We ran PBEsol on the neutral Ga vacancy (V(Ga)) in Zr10Ga3Sb3 (No. 189) (32-atom host supercell) and found that its N(E) within ~0.4 eV of E_F is 0.742 states/eV per atom. We ran HSE06 on Co substituting for Mn in CrMn2Si (Fm-3m) (1 in 16) and found that its N(E) within ~0.4 eV of E_F is 0.283 states/eV per atom. We ran LDA on Ga3B5N4As4 (No. 8) (remark: doubtful) and found that its N(E) within ~0.4 eV of E_F is 0.130 states/eV per atom. We ran BEEF-vdW on Mn substituting for Cr (site 2 of 2) in Cr2WMoC4 (Pmm2) (1 in 8) (remark: doubtful: it includes the strain energy of another functional's geometry) and found that its ΔE_sub is 0.22 eV. When a neutral Si antisite on the Li site (Si(Li)) in lithium strontium orthosilicate (No. 121) (32-atom host supercell) is calculated with r²SCAN, the net spin magnetic moment per cell is 1 μ_B and the largest on-site spin moment is 0.249 μ_B. When Y2NiIn (No. 123) is calculated with MACE-MPA-0 (machine-learned potential), the bulk modulus is 64 GPa. We ran HSE06 on the (010) surface of TiTaMo3 (Fmm2) (4.5 Å film) and found that its computed E_gap is 0.00 eV. We ran PBEsol on the (110) surface of Ti4MnCo5 (P4/mmm) (6.2 Å film) and found that its magnetic moment per atom is 0.43 Bohr magnetons per atom. When Y4ScAg5 (P4/mmm) is calculated with HSE03, the N(E) within ~0.2 eV of E_F is 0.546 states/eV per atom. When a neutral Al antisite on the As site (Al(As)) in InAlAsSb (No. 156) (36-atom host supercell, chemical potentials taken from the elemental phases) is calculated with BEEF-vdW (remark: doubtful), the defect formation energy is 2.33 eV. We ran r2SCAN+rVV10 on a neutral Ta antisite on the Mo site (Ta(Mo)) (site 3 of 3) in TaMo3S7Te (No. 156) (36-atom host supercell) and found that its N(E) within ~0.4 eV of E_F is 0.315 states/eV per atom. When the (11-20) facet of KBiSSe (No. 160) (film thickness 8.3 Å) is calculated with PBEsol, the VBM depth below vacuum is 4.53 eV.